Computed values

crystal; symmetry; system; method; Ead (intact H₂S, r2SCAN) [eV]
Ni2TiSi; Pnma; (101) surface; DFT (r2SCAN); -1.06